HSE06 on r²SCAN geometries predicts that an In atom (bonded to 6 O; 2.63 Å from the defect) at interstitial H (charge -1; as a hydroxyl; nearest metals Zn at 2.5 Å, In at 2.6 Å, In at 2.8 Å, In at 2.9 Å and In at 3.3 Å) in In-Ga-Zn oxide (amorphous, 10:1:1 metal atomic ratio) (remark: such values missed their lab check, which had only other elements; a learned potential made the glass; it may ionize in a larger cell; metals trap two of the electrons, and in HSE06 such forms are almost never as stable as charge +1; the sign means little, as η is near 1) has a quadrupole coupling constant C_Q of ¹¹⁵In of -342 MHz.
r²SCAN gives an In atom (bonded to 5 O and 1 H; to 5 O without the defect; 1.85 Å from the defect) at interstitial H (charge -1; as H on metal; nearest metals Zn at 1.6 Å, In at 1.9 Å, In at 3.1 Å, In at 3.3 Å and Zn at 3.5 Å) in In-Ga-Zn oxide (amorphous, 2:1:3 metal atomic ratio) (remark: such values missed their lab check, which had only other elements; a learned potential made the glass; usually not the lowest form at this charge) a quadrupole coupling constant C_Q of ¹¹⁵In of -190 MHz and an EFG asymmetry parameter η of 0.84.
HSE06 on r²SCAN geometries predicts that an In atom (neighbours O at 2.07, 2.07, 2.07 and 2.13 Å; nearest metal Zn at 3.22 Å; 2.13 Å from the defect) at an O vacancy (charge +2; the missing O was bonded to 2 In and 2 Zn; nearest metals In at 2.1 Å, In at 2.2 Å, Zn at 2.4 Å, Zn at 2.7 Å and Zn at 3.3 Å) in amorphous In-Zn oxide (In:Zn = 1:1) (remark: such values missed their lab check, which had only other elements; a learned potential made the glass) has a quadrupole coupling constant C_Q of ¹¹⁵In of -285 MHz and an EFG asymmetry parameter η of 0.80.
HSE06 on r²SCAN geometries predicts that an In atom (neighbours O at 2.08, 2.08, 2.10, 2.22 and 2.38 Å; nearest metal Zn at 3.00 Å; 2.56 Å from the defect) at an O vacancy (charge +2; the missing O was bonded to 1 In, 1 Ga and 2 Zn; nearest metals Zn at 2.1 Å, Zn at 2.3 Å, Ga at 2.3 Å, In at 2.6 Å and Ga at 2.9 Å) in In-Ga-Zn oxide (amorphous, 1:1:4 metal atomic ratio) (remark: such values missed their lab check, which had only other elements; a learned potential made the glass) has a quadrupole coupling constant C_Q of ¹¹⁵In of 344 MHz and an EFG asymmetry parameter η of 0.34.
LAK on r²SCAN geometries gives an In atom (bonded to 5 O and 1 H; to 6 O without the defect; 2.17 Å from the defect) at interstitial H (charge -1; as H on metal; nearest metals In at 1.8 Å, In at 2.2 Å, Zn at 2.8 Å, In at 3.2 Å and Ga at 3.4 Å) in In-Ga-Zn oxide (amorphous, 3:2:1 metal atomic ratio) (remark: such values missed their lab check, which had only other elements; a learned potential made the glass; usually not the lowest form at this charge) a quadrupole coupling constant C_Q of ¹¹⁵In of -273 MHz.
r²SCAN gives an In atom (bonded to 5 O; to 6 O without the defect; 2.54 Å from the defect) at an O vacancy (charge 0; the missing O was bonded to 2 In and 1 Zn; nearest metals Zn at 1.7 Å, In at 2.1 Å, In at 2.5 Å, Zn at 2.7 Å and In at 3.0 Å) in amorphous oxide of In and Zn in the atomic ratio 5:1 (remark: such values missed their lab check, which had only other elements; a learned potential made the glass; it may ionize in a larger cell) a quadrupole coupling constant C_Q of ¹¹⁵In of -245 MHz and an EFG asymmetry parameter η of 0.40.
r²SCAN gives an In atom (bonded to 5 O; to 6 O without the defect; 2.57 Å from the defect) at an O vacancy holding one H (charge -1; as H on metal; the missing O was bonded to 1 In, 1 Ga and 1 Zn; nearest metals Ga at 1.8 Å, Zn at 2.5 Å, In at 2.6 Å, Zn at 3.0 Å and In at 3.5 Å) in In-Ga-Zn oxide (amorphous, 4:2:3 metal atomic ratio) (remark: such values missed their lab check, which had only other elements; a learned potential made the glass; it may ionize in a larger cell; metals trap two of the electrons, and in HSE06 such forms are almost never as stable as charge +1) a quadrupole coupling constant C_Q of ¹¹⁵In of -186 MHz and an EFG asymmetry parameter η of 0.64.
LAK on r²SCAN geometries gives an In atom (bonded to 6 O; 3.72 Å from the defect) at an O vacancy (charge +2; the missing O was bonded to 3 In and 1 Zn; nearest metals Zn at 2.1 Å, In at 2.5 Å, In at 2.6 Å, In at 2.8 Å and Zn at 3.1 Å) in In-Ga-Zn oxide (amorphous, 5:1:3 metal atomic ratio) (remark: such values missed their lab check, which had only other elements; a learned potential made the glass; includes a lasting rearrangement of the glass) a quadrupole coupling constant C_Q of ¹¹⁵In of -240 MHz.
LAK on r²SCAN geometries predicts that an In atom (bonded to 5 O; to 6 O without the defect; 2.51 Å from the defect) at an O vacancy (charge +2; the missing O was bonded to 4 In; nearest metals In at 2.2 Å, In at 2.5 Å, In at 2.5 Å, In at 2.6 Å and In at 3.1 Å) in amorphous In-Ga-Zn oxide (In:Ga:Zn = 4:1:1) (remark: such values missed their lab check, which had only other elements; a learned potential made the glass) has a quadrupole coupling constant C_Q of ¹¹⁵In of 194 MHz.
LAK on r²SCAN geometries gives an In atom (bonded to 6 O; 3.80 Å from the defect) at an O vacancy with one H 3.3 Å away (charge -1; as H on metal; the missing O was bonded to 2 In and 2 Zn; the metals nearest to the vacant site are In at 1.6 Å, Zn at 1.8 Å, Zn at 2.0 Å, Zn at 2.3 Å and Zn at 3.6 Å) in amorphous In-Ga-Zn oxide (In:Ga:Zn = 5:1:6) (remark: such values missed their lab check, which had only other elements; a learned potential made the glass; it may ionize in a larger cell; metals trap two of the electrons, and in HSE06 such forms are almost never as stable as charge +1; the sign means little, as η is near 1) a quadrupole coupling constant C_Q of ¹¹⁵In of 167 MHz.
r²SCAN gives an In atom (bonded to 6 O; 3.02 Å from the defect) at interstitial H (charge -1; as a hydroxyl; nearest metals In at 2.5 Å, In at 2.6 Å, In at 2.8 Å, In at 2.8 Å and In at 3.0 Å) in amorphous In2O3 (remark: such values missed their lab check, which had only other elements; a learned potential made the glass; it may ionize in a larger cell; metals trap two of the electrons, and in HSE06 such forms are almost never as stable as charge +1; includes a lasting rearrangement of the glass) a quadrupole coupling constant C_Q of ¹¹⁵In of -236 MHz and an EFG asymmetry parameter η of 0.44.
LAK on r²SCAN geometries gives an In atom (bonded to 5 O at 2.08 to 2.22 Å) in In-Ga-Zn oxide (amorphous, 2:1:2 metal atomic ratio) (sample 5, generated by quenching, no defect introduced) (remark: such values missed their lab check, which had only other elements; a learned potential made the glass) a quadrupole coupling constant C_Q of ¹¹⁵In of 170 MHz.